[PBEsol] BaPtAs2 (Cmcm): rise of the phonon-limited resistivity with temperature at 300 K = 0.35 % per K
[r2SCAN] Ba2SrWO6 (P21/c), temperature: 300: share of the lattice thermal conductivity that is tunnelling between modes at 300 K by the Boltzmann equation in r2SCAN = 45 %, share of the heat-carrying phonons' scattering that is by four-phonon collisions at 300 K by the Boltzmann equation in r2SCAN = 28 %